{"formula": "Ni2Ga2Al", "sg": "P-3m1", "xc": "PBEsol", "cell volume per atom [Å³ per atom]": 13.4}
{"formula": "CuNi2Au3Ag3In6", "sg": "R3", "xc": "PET-OMat-S (machine-learned potential)", "cell volume per atom [Å³ per atom]": 19.8}
{"formula": "Na2Lu2S3O", "sg": "C2", "xc": "PET-OMAD-S+D3(BJ) (machine-learned potential)", "remark": "doubtful: the cell's symmetry or starting geometry may have kept it from a lower structure", "cell volume per atom [Å³ per atom]": 18.2}
{"formula": "Fe3WB4", "sg": "Pc", "xc": "MACE-MPA-0 (machine-learned potential)", "cell volume per atom [Å³ per atom]": 8.6}
{"formula": "Rb2NaBi", "sg": "Cmcm", "xc": "r2SCAN", "cell volume per atom [Å³ per atom]": 43.6}
{"formula": "ZnCdSn2O6", "sg": "R32", "xc": "MACE-MPA-0 (machine-learned potential)", "cell volume per atom [Å³ per atom]": 12.3}
{"formula": "BaSrGa6In2", "sg": "P4mm", "xc": "r2SCAN", "cell volume per atom [Å³ per atom]": 23.9}
{"formula": "Fe2Rh8PtAuGa4", "sg": "I4/mmm", "xc": "r2SCAN", "remark": "doubtful: it relaxed to a cell whose proportions differ from the given one's by over 8%", "cell volume per atom [Å³ per atom]": 14.0}
{"formula": "Ta3W5", "sg": "R32", "xc": "PET-OMAD-S (machine-learned potential)", "cell volume per atom [Å³ per atom]": 16.6}
{"formula": "Ge2Bi3SbSe8", "sg": "Pm", "xc": "rev-vdW-DF2", "cell volume per atom [Å³ per atom]": 27.0}
{"formula": "Sc4Ru3Si", "sg": "P4/mmm", "xc": "PBEsol", "cell volume per atom [Å³ per atom]": 16.2}
{"formula": "Ni10HgAu", "sg": "C2/m", "xc": "PBEsol", "cell volume per atom [Å³ per atom]": 11.7}
{"formula": "Hf2CoN2", "sg": "Fmmm", "xc": "r2SCAN", "cell volume per atom [Å³ per atom]": 11.6}
{"formula": "BaHfSe3", "sg": "P-1", "xc": "PET-OMat-S (machine-learned potential)", "cell volume per atom [Å³ per atom]": 30.0}
{"formula": "ZrCuSiAs", "sg": "P4/nmm", "xc": "r2SCAN", "cell volume per atom [Å³ per atom]": 16.2}
{"formula": "PtAu3", "sg": "P4/mmm", "xc": "r2SCAN", "cell volume per atom [Å³ per atom]": 17.0}
{"formula": "Pt2Cu4Al", "sg": "Cm", "xc": "EAM (force field)", "cell volume per atom [Å³ per atom]": 13.5}
{"formula": "SnGePb5Si", "sg": "P222", "xc": "r2SCAN", "cell volume per atom [Å³ per atom]": 35.5}
{"formula": "Pb2MgGeSe3S", "sg": "Pmm2", "xc": "HSE06", "cell volume per atom [Å³ per atom]": 25.0}
{"formula": "Cd4Zn6SeS3Te6", "sg": "Cm", "xc": "r2SCAN", "cell volume per atom [Å³ per atom]": 27.6}
{"formula": "BaMg", "sg": "Pmma", "xc": "PBEsol", "cell volume per atom [Å³ per atom]": 39.3}
{"formula": "Mn2Al3Cd9", "sg": "C2", "xc": "PET-OMat-S (machine-learned potential)", "cell volume per atom [Å³ per atom]": 19.7}
{"formula": "Co21Ni2Pt", "sg": "Immm", "xc": "SevenNet-l3i5 (machine-learned potential)", "cell volume per atom [Å³ per atom]": 11.1}
{"formula": "TaTiNbW4Cr", "sg": "Cm", "xc": "r2SCAN", "cell volume per atom [Å³ per atom]": 15.8}